First-principles data

## Y₃AsS₂(10-10) surface (P-3m1), 3.4-Å-thick slab
r2SCAN+rVV10 results
remark: doubtful
work function Φ: 4.34 eV

## Mg₂Zr₂Zn(101) surface (I4/mmm), 9.3-Å-thick slab
PBEsol results
electronic density of states near the Fermi level (within about 0.2 eV): 0.960 states/eV per atom

## Mg₅Y₃ (Cmmm), neutral V_Mg defect (site 1 of 3), 32-atom supercell, Y-rich conditions
BEEF-vdW results
remark: doubtful: it includes the strain energy of another functional's geometry
formation energy: 1.34 eV

## RuNi5Al6 (Cmmm), (010) surface, 18.4 Å film
PET-OMat-S (machine-learned potential) results
surface formation energy: 1.59 J/m^2

## NiAs-type titanium(II) selenide (P6₃/mmc), Cd_Ti defect, substituted fraction x = 1/18
LDA results
electronic density of states near the Fermi level (within about 0.4 eV): 0.802 states/eV per atom

## TaRh3Co3Al (Amm2)
SOGGA11 results
electronic density of states near the Fermi level (within about 0.4 eV): 1.182 states/eV per atom

## AlGa₇Ge₄O₂₀ (P2)
OFR2 results
remark: doubtful: it includes the strain energy of another functional's geometry
ΔE_mix vs. Pnnm Ga₂GeO₅ and Pnnm Al₂GeO₅: 1.385 meV/atom

## Sc₂RuBi (P4/mmm), Hf_Sc defect, substituted fraction x = 1/16
r2SCAN results
lattice parameter a: 3.264 angstrom
c-axis length: 7.936 angstrom
⟨d_NN⟩ (dopant site, 13-fold coordination): 3.116 angstrom
change in average atomic volume: 0.002 %